First-principles data

| formula | space group | case | theory | result |
|---|---|---|---|---|
| Sn5Se6 | C2/m, no. 12 | - | r2SCAN+rVV10 | vibrational free energy (50 K) 16 meV/atom; vibrational free energy (100 K) 8 meV/atom; vibrational free energy (200 K) -22 meV/atom; vibrational free energy (298 K) -65 meV/atom; vibrational free energy (600 K) -240 meV/atom; vibrational free energy (1000 K) -532 meV/atom |
| β-sodium aluminum dioxide | - | conduction electrons | r2SCAN + spin-orbit coupling | Seebeck coefficient at 300 K (doping 1e+18 per cm³) -387 μV/K; Seebeck coefficient at 300 K (doping 1e+19 per cm³) -198 μV/K; Seebeck coefficient at 300 K (doping 1e+20 per cm³) -61 μV/K |
| TlSmW2O8 | C2/c, no. 15 | - | r²SCAN | rms displacement at 298 K (Tl, a) 0.133 Å; rms displacement at 298 K (Tl, b) 0.128 Å; rms displacement at 298 K (Tl, c) 0.127 Å; rms displacement at 298 K (Sm, a) 0.076 Å; rms displacement at 298 K (Sm, b) 0.064 Å; rms displacement at 298 K (Sm, c) 0.070 Å |
| Ba2CoB6O12 | R-3 | - | r2SCAN+U | highest phonon frequency 1542 cm-1; mean phonon frequency 576 cm-1; Debye temperature of the mean phonon frequency 1105 K; widest phonon gap 177 cm-1; zero point energy 107.2 meV/atom; isochoric specific heat at 298 K 0.531 J/(g K) |